Simulation summary

[DFT (r2SCAN)] RuMgRa2O6 (space group No. 225), 99Ru Mössbauer spectrum: Ru Mössbauer shift δ (w.r.t. Ru metal) = 0.21 mm/s, ruthenium nuclear quadrupole coupling e²Qq = -0.47 mm/s, ruthenium electric field gradient (Vzz) = -6.02 ×10²¹ V/m², EFG asymmetry (Ru) = 0.00
[DFT (r2SCAN)] RuFeO4 (space group No. 109), 99Ru Mössbauer spectrum: Ru Mössbauer shift δ (w.r.t. Ru metal) = 0.02 mm/s, ruthenium nuclear quadrupole coupling e²Qq = -0.27 mm/s, ruthenium electric field gradient (Vzz) = -3.43 ×10²¹ V/m², EFG asymmetry (Ru) = 0.29
[r²SCAN+rVV10] RbKRuCl6 (space group P312), 99Ru Mössbauer spectrum: Ru Mössbauer shift δ (w.r.t. Ru metal) = -0.39 mm/s, ruthenium nuclear quadrupole coupling e²Qq = 1.67 mm/s, ruthenium electric field gradient (Vzz) = 21.6 ×10²¹ V/m², EFG asymmetry (Ru) = 0.01
[DFT (r2SCAN)] Ba3Fe2RuO9 (space group P-3m1), 99Ru Mössbauer spectrum: Ru Mössbauer shift δ (w.r.t. Ru metal) = 0.20 mm/s, ruthenium nuclear quadrupole coupling e²Qq = -0.15 mm/s, ruthenium electric field gradient (Vzz) = -1.87 ×10²¹ V/m², EFG asymmetry (Ru) = 0.00
[DFT (r2SCAN)] RuCo4Sc (space group No. 216), 99Ru Mössbauer spectrum: Ru Mössbauer shift δ (w.r.t. Ru metal) = -0.20 mm/s, ruthenium nuclear quadrupole coupling e²Qq = 0.00 mm/s
[DFT (r2SCAN)] PdIr2RuLa8 (space group No. 10), 99Ru Mössbauer spectrum: Ru Mössbauer shift δ (w.r.t. Ru metal) = 0.42 mm/s, ruthenium nuclear quadrupole coupling e²Qq = -0.52 mm/s, ruthenium electric field gradient (Vzz) = -6.74 ×10²¹ V/m², EFG asymmetry (Ru) = 0.34
[DFT (r2SCAN)] RuYb6O12 (space group No. 148), 99Ru Mössbauer spectrum: Ru Mössbauer shift δ (w.r.t. Ru metal) = 0.04 mm/s, ruthenium nuclear quadrupole coupling e²Qq = 0.36 mm/s, ruthenium electric field gradient (Vzz) = 4.71 ×10²¹ V/m², EFG asymmetry (Ru) = 0.00
[DFT (r2SCAN)] ZrRu2IrB (space group P4/mmm), 99Ru Mössbauer spectrum: Ru Mössbauer shift δ (w.r.t. Ru metal) = -0.27 mm/s, ruthenium nuclear quadrupole coupling e²Qq = -0.35 mm/s, ruthenium electric field gradient (Vzz) = -4.48 ×10²¹ V/m², EFG asymmetry (Ru) = 0.97